Crystal  System  Functional  Remark  Thermochemical threshold energy at 0 K [eV]
gas-phase dissociative ionization e⁻ + ZnEt2(NCMe) → ZnEt(NCMe)⁺ + C2H5 + 2 e⁻  NCMe: acetonitrile  B2GP-PLYP-D3(BJ)//ωB97X-D3(BJ)  not checked against measurements  7.54